Calculated properties

Q: What does HSE give for Cr_Ge in diamond-cubic Ge (at the measured lattice, charge -1, spin 3/2, about C3v symmetry, nucleus: Ge with 4 Ge at 2.43 to 2.45 Å, 6.12 Å from the atom with the most spin, mean of 3 alike) (remark: may be spin-contaminated; sensitive to the k-mesh; the isotropic part lacks core polarization)?
A: The isotropic hyperfine coupling A_iso of the ⁷³Ge nucleus is -2.58 MHz and the ⁷³Ge axial hyperfine parameter b (defined by A∥ = a + 2b) is -0.04 MHz.